MnNa6O4 in P6_3mc, #186; r²SCAN+U shifted to the HSE06 gap; refractive index at long wavelengths: 1.73; electronic permittivity: 3.01; refractive index at 589 nm: 1.88; birefringence at long wavelengths: 0.033; birefringence at 589 nm: 0.066; onset of direct absorption at 1 per μm: 1.94 eV
AsN2H6 in P-1; r²SCAN+rVV10; mean electron mass: 0.24 m_e
Rb3CoF6 in P-1; r²SCAN+U; hole mass (along c): 32 m_e
TaPu2Na3N6 in C2/m, #12; r2SCAN; site moments (Pu): 3.00 μB
Al3Rh2MnTi3 in P-62m, #189; r2SCAN; states at the Fermi level per eV per atom of its element (Ti 3d): 0.62; states at the Fermi level per eV per atom of its element (Mn 3d): 0.34; states at the Fermi level per eV per atom of its element (Rh 4d): 0.40; states at the Fermi level per eV per atom of its element (Al 3p): 0.28
Al3VHf2 in P6_3/mmc, #194; r2SCAN; absorption of a small sphere in water (400 to 700 nm): 13 μm²/μm³; absorption of a small sphere in water (700 to 1350 nm): 3.4 μm²/μm³
AlMg3Ba2 in R-3m, #166; r2SCAN; nearest neighbours (Mg–Mg): 3.22 Å; nearest neighbours (Mg–Al): 3.23 Å; nearest neighbours (Ba–Mg): 3.75 Å
NbTiCP in P6_3mc, #186; r2SCAN; shear modulus: 150 GPa; Young's modulus: 366 GPa; Poisson ratio: 0.22; density: 5.83 g/cm³; hydrostatic bulk modulus: 215 GPa; universal anisotropy index: 0.28